[r2SCAN+rVV10 with HSE06 band edges] YF3 (010) [Pnma]/InGaSb2 (100) [P-4m2] [zincblende (110)] heterostructure: valence band lineup (film measured from the substrate) = -6.45 eV, conduction band lineup (film measured from the substrate) = 3.75 eV
[r2SCAN+rVV10 with HSE06 band edges] SiGe (110) [F-43m] with a MgCu2 (110) [Fd-3m] overlayer (remark: this method failed a lab check: a barrier's change between two metals on one substrate): Schottky barrier Φ_n = 0.68 eV, Schottky barrier Φ_p = 0.33 eV